Computed values

Q: What does r2SCAN give for the (100) tetragonal ZnPt3Ni2 surface (P4/mmm) (terminated by a half layer of Ni2Zn over 3 Pt)?
A: The local moment on the nickel atoms nearest the surface is 1.12 μB.